Computed values

| Formula | Space group | Functional | Mean distance from the Ti site to its 12 nearest neighbours [Å] |
|---|---|---|---|
| intermetallic TiVPd10 | C2/m | r²SCAN | 2.736 |